First-principles data

triclinic MoTlOI₄ in P1 by rVV10 (remark: not the ground state; doubtful: the moment doesn't fit the electron count, so bands are partly filled on this k-mesh) -> calculated E_LUMO − E_HOMO 0.000 eV
rhombohedral Ir₂CoZn in R3m, (112̄0) slab, 6.7 Å thick by r²SCAN -> net magnetization 0.77 Bohr magnetons per atom
trigonal SbTeBr in P3m1 by HSE06+D3 -> lattice parameter a 4.175 Å, unit cell dimension c 6.621 Å, ρ 5.471 g/cc, mean nearest-neighbour distance 2.971 Å, average distance from Te to its 3 nearest neighbors 2.944 Å
tetragonal Y₅SiSe₄ in I4/m, neutral Se monovacancy, 30-site supercell, all Δμ = 0 relative to the elemental phases by PET-OMAD-S (machine-learned potential) -> E_f 4.19 eV
FeSi-type ruthenium monosilicide in P2₁3, Pt substitutional on Si, 1 out of 16 by PET-OMAD-S (machine-learned potential) -> substitution energy E_sub 3.04 eV
monoclinic Rb₂Cd₂SSe₂ in C2/m, (110) slab, 8.1 Å thick by PET-OMAD-S+D3(BJ) (machine-learned potential) -> surface energy γ 0.50 J/m2
trigonal SrMgAu₂Ga₂ in P3̄m1, (101̄0) slab, 15.4 Å thick by r²SCAN -> mean nearest-neighbour distance 2.731 Å, geometric slab thickness excluding atomic radii 14.36 Å, minimum interatomic distance 2.496 Å
rhombohedral Ga₄AlAsSb₄ in R3m, Ge substitutional on Ga (site 4 of 4), 8.33% Ge substitution by LDA -> density of states within about 0.4 eV of the Fermi energy 0.132 states/eV per atom
orthorhombic CaNiGa₂ in Cmcm, (001) slab, 13.8 Å thick by r²SCAN+rVV10 -> surface energy γ 1.46 J/m2
rhombohedral CdAt₂ in R3̄m, 2D form, 1-layer slab by r²SCAN+rVV10 -> electron affinity (EA) 3.69 eV
orthorhombic Hf₃Co₄Si₄ in Immm, neutral Co-on-Hf antisite (6-fold site), 33-atom host supercell by HISS -> density of states within about 0.4 eV of the Fermi energy 0.254 states/eV per atom, spin polarization near the Fermi level -3.52 %, total magnetic moment per cell 15.17 Bohr magnetons, maximum site-projected spin moment 1.813 Bohr magnetons
tetragonal Ir₄Ni₅ in I4/mmm, (110) slab, 22.0 Å thick by HSE03 -> electron work function 5.21 eV
orthorhombic Cd₃S₂Te in Imm2, (010) slab, 6.4 Å thick by r²SCAN+D3(BJ)-ATM+SOC (remark: doubtful: it includes the strain energy of another functional's geometry) -> surface energy γ 0.56 J/m2
hexagonal W₂N (ditungsten nitride) in P6₃/mmc, neutral N monovacancy, W-rich environment, 24 atoms per supercell by HSE06 (remark: doubtful: it includes the strain energy of another functional's geometry) -> E_f 2.97 eV
tetragonal silicon disulfide, vanadium substitutional on Si, 1 out of 8 by HSE06 -> calculated widest band gap in the vicinity of the Fermi level 2.203 eV, calculated E_LUMO − E_HOMO 2.203 eV, total magnetic moment per cell 1 Bohr magnetons, maximum site-projected spin moment 1.024 Bohr magnetons
hcp Al in P63/mmc, Au substituting for Al, 1 in 36 by r²SCAN-L (remark: doubtful: it includes the strain energy of another functional's geometry) -> substitution energy E_sub -0.15 eV